{"formula": "reaction Rh(C2H4)2(acac)* → Rh(C2H4)2* + acac* on Rh(211) precovered with 4.5 Si per nm²", "case": "1.78 nm² cell, acac: acetylacetonate", "xc": "harmonic transition-state theory on r2SCAN+rVV10//rev-vdW-DF2", "remark": "the same calculation in rev-vdW-DF2 missed its lab check on clean surfaces' barriers; the slab's lower magnetic state isn't used; may be too fast, as any rise to the separated fragments isn't counted", "log10 k_fwd (s⁻¹) at 200 °C": 7.4, "log10 k_fwd (s⁻¹) at 300 °C": 8.6, "log10 k_fwd (s⁻¹) at 400 °C": 9.4, "log10 of the reactive sticking probability at 300 °C": 0.0}
{"formula": "reaction Mo((CH3)3CN)2Cl2* → Mo((CH3)3CN)Cl2* + (CH3)3CN* on Mo(110) precovered with 11.4 H per nm²", "case": "supercell area of 1.75 nm²", "xc": "harmonic transition-state theory on optB88-vdW//rev-vdW-DF2", "remark": "the same calculation in rev-vdW-DF2 missed its lab check on clean surfaces' barriers; may be too fast, as any rise to the separated fragments isn't counted", "log10 k_fwd (s⁻¹) at 200 °C": 5.2, "log10 k_fwd (s⁻¹) at 300 °C": 6.3, "log10 k_fwd (s⁻¹) at 400 °C": 7.1, "base-10 logarithm of the reaction probability per incident gas molecule at 300 °C, if not blocked by the layer": 0.0}
{"formula": "the reaction SiH3N(CH3)2* → N(CH3)2* + SiH3* on Ni/Si-terminated NiSi(111) precovered with 1.9 (Cp) per nm²", "case": "1.54 nm² cell", "xc": "harmonic transition-state theory on r2SCAN+rVV10//rev-vdW-DF2", "remark": "the same calculation in rev-vdW-DF2 missed its lab check on clean surfaces' barriers; an adsorbed state may be short-lived; a lower path, on which other bonds change too, may exist; may be too fast, as any rise to the separated fragments isn't counted", "log10 k_fwd (s⁻¹) at 200 °C": 8.1, "log10 k_fwd (s⁻¹) at 300 °C": 8.8, "log10 k_fwd (s⁻¹) at 400 °C": 9.3}
{"formula": "WO2Cl2* dissociation to WOCl2* + O* over Si-precovered, Si-terminated tetragonal WSi2(112) (14.5 adatoms/nm²)", "case": "supercell area of 1.24 nm²", "xc": "harmonic transition-state theory on rev-vdW-DF2", "remark": "this method missed its lab check on clean surfaces' barriers; the surface itself rearranges; the saddle has no imaginary mode on a rigid slab; the search may have missed a lower arrangement of the layer; the saddle is mainly another motion than the bond's breaking; may be too fast, as any rise to the separated fragments isn't counted", "log10 k_fwd (s⁻¹) at 200 °C": 4.0, "log10 k_fwd (s⁻¹) at 300 °C": 5.4, "log10 k_fwd (s⁻¹) at 400 °C": 6.4}
{"formula": "CO loss from adsorbed Ir(hfac)(CO)2, Ir(hfac)(CO)2* → Ir(hfac)(CO)* + CO*, on Ir(211) at an Si precoverage of 2.2 nm⁻²", "case": "1.82 nm² cell, hfac: hexafluoroacetylacetonate", "xc": "harmonic transition-state theory on RPBE//rev-vdW-DF2", "remark": "may be too fast, as any rise to the separated fragments isn't counted", "log10 k_fwd (s⁻¹) at 200 °C": 12.0, "log10 k_fwd (s⁻¹) at 300 °C": 12.2, "log10 k_fwd (s⁻¹) at 400 °C": 12.4, "log10 of the reactive sticking probability at 300 °C": -0.5}
{"formula": "dissociation of Ru(acac)3* into Ru(acac)2* and acac* on Ru(0001) with 13.2 preadsorbed Al atoms per nm²", "case": "1.59 nm² cell, acac: acetylacetonate", "xc": "harmonic transition-state theory on rev-vdW-DF2", "remark": "this method missed its lab check on clean surfaces' barriers; the surface itself rearranges; the search may have missed a lower arrangement of the layer; DFT didn't follow the whole path; may be too fast, as any rise to the separated fragments isn't counted", "log10 k_fwd (s⁻¹) at 200 °C": 9.7, "log10 k_fwd (s⁻¹) at 300 °C": 10.3, "log10 k_fwd (s⁻¹) at 400 °C": 10.8, "log10 of the reactive sticking probability at 300 °C": 0.0}
{"formula": "*AlH(CH2CHCH2) → *Al(CH2CHCH2) + *H on Ni2Al3(10-11) (Al-terminated)", "xc": "harmonic transition-state theory on RPBE//rev-vdW-DF2", "log10 k_fwd (s⁻¹) at 200 °C": 10.1, "log10 k_fwd (s⁻¹) at 300 °C": 10.6, "log10 k_fwd (s⁻¹) at 400 °C": 11.1, "log10 of the backward rate constant in site⁻¹ s⁻¹ at 300 °C and unit coverages": 10.8}
{"formula": "the reaction SiH2Cl2* → SiH2Cl* + Cl* on Co/Si-terminated CoSi2(110)", "xc": "harmonic transition-state theory on optB88-vdW//rev-vdW-DF2", "remark": "the same calculation in rev-vdW-DF2 missed its lab check on barriers; it probably has a faster way to split", "log10 k_fwd (s⁻¹) at 200 °C": 7.1, "log10 k_fwd (s⁻¹) at 300 °C": 7.9, "log10 k_fwd (s⁻¹) at 400 °C": 8.5, "log10 of the backward rate constant in site⁻¹ s⁻¹ at 300 °C and unit coverages": 1.6, "log10 of the reactive sticking probability at 300 °C": -4.0}
{"formula": "the reaction Ta(CH3)Cl2* → Ta(CH3)Cl* + Cl* on N-terminated ε-TaN(10-11)", "xc": "harmonic transition-state theory on RPBE//rev-vdW-DF2", "log10 k_fwd (s⁻¹) at 200 °C": 8.8, "log10 k_fwd (s⁻¹) at 300 °C": 9.4, "log10 k_fwd (s⁻¹) at 400 °C": 9.8, "log10 of the backward rate constant in site⁻¹ s⁻¹ at 300 °C and unit coverages": 4.8}
{"formula": "the reaction cyclo[CH2CH2CHCHCH]* → CpH* + H* on Al-terminated D023-ZrAl3(110)", "xc": "harmonic transition-state theory on optB88-vdW//rev-vdW-DF2", "remark": "the same calculation in rev-vdW-DF2 missed its lab check on barriers", "log10 k_fwd (s⁻¹) at 200 °C": 1.7, "log10 k_fwd (s⁻¹) at 300 °C": 3.7, "log10 k_fwd (s⁻¹) at 400 °C": 5.1, "log10 of the backward rate constant in site⁻¹ s⁻¹ at 300 °C and unit coverages": 5.1}
{"formula": "splitting of surface-bound CH3CH2CH2CH into surface-bound CH3CH2CH2C and one hydrogen adatom on the silicon/titanium-terminated (131) face of C54 TiSi2 (a-axis shortest, c-axis longest)", "xc": "harmonic transition-state theory on rev-vdW-DF2", "remark": "this method missed its lab check on barriers", "log10 k_fwd (s⁻¹) at 200 °C": 5.9, "log10 k_fwd (s⁻¹) at 300 °C": 7.2, "log10 k_fwd (s⁻¹) at 400 °C": 8.1, "log10 of the backward rate constant in site⁻¹ s⁻¹ at 300 °C and unit coverages": 8.7}
{"formula": "loss of one H atom from adsorbed H2O to the Hf/N-terminated HfN(100) surface, leaving OH* and H*", "xc": "harmonic transition-state theory on rev-vdW-DF2", "remark": "this method missed its lab check on barriers", "log10 k_fwd (s⁻¹) at 200 °C": 9.2, "log10 k_fwd (s⁻¹) at 300 °C": 9.6, "log10 k_fwd (s⁻¹) at 400 °C": 9.9, "log10 of the backward rate constant in site⁻¹ s⁻¹ at 300 °C and unit coverages": -3.2, "log10 of the reactive sticking probability at 300 °C": 0.0}